Simulation summary

| Formula | Symmetry | Case | Theory | Remark | Result |
|---|---|---|---|---|---|
| aluminum nitride | - | pair made of Ga substituting for Al and Ti substituting for Al, charge 0, spin 1/2, about C1 symmetry, nucleus: Ga with 4 N at 1.93 to 1.96 Å, part of the defect, 3.19 Å from the atom with the most spin | PBEsol on HSE06 geometries | the sign means little, as η is near 1 | C_Q(⁶⁹Ga) 6.16 MHz |
| gallium arsenide | F-43m, no. 216 | substitutional Ni on the Ga site at the Ga-core 90° Shockley partial, Burgers vector 1/6⟨112⟩, line along ⟨110⟩, glide plane (111), core structure: glide set, with the double-period reconstruction, one defect per 16.0 Å of line | r2SCAN meta-GGA | - | Ni nearest-neighbour distance at the dislocation core (q = 0) 2.31 Å; net atomic charge of Ni at the dislocation core from Löwdin population analysis, charge state 0 0.70 e; m_Hirshfeld(Ni) at the dislocation core, q = 0 0.82 Bohr magnetons; distance of the lowest-energy site from the dislocation core centre, charge state 0 2.8 Å; excess Voronoi cell volume in the defect-free core at its preferred segregation site (charge state 0) 3.8 % |